DFT results

crystal & system & functional & remark & mean ICOHP of the intact Ga–As back bonds before modification, for surface Ga bonded to 1 Br of the added atoms [eV] & back-bond strength as mean ICOHP after modification, intact Ga–As bonds of surface Ga bonded to 1 added Br [eV] \\
\hline
initially clean GaAs(110) after adsorption of 3.0 Br atoms per nm² & 1.35 nm² surface cell & r²SCAN+rVV10 & a rebuilt layer, which a real surface needn't reach; from a provisional projection & -5.17 & -5.14 \\